First-principles data

underdense amorphous InGaZnO4 of density 4.75 g/cm³, In atom (bonded to 5 O; to 6 O without the defect; 3.07 Å from the defect) at an O vacancy (charge 0; the missing O was bonded to 2 In and 1 Ga; nearest metals In at 1.5 Å, Ga at 1.9 Å, Zn at 3.0 Å, In at 3.1 Å and Ga at 3.4 Å) | LAK on r2SCAN geometries (remark: such values missed their lab check, which had only other elements; a learned potential made the glass; includes a lasting rearrangement of the glass) | quadrupole coupling C_Q of ¹¹⁵In: 250 MHz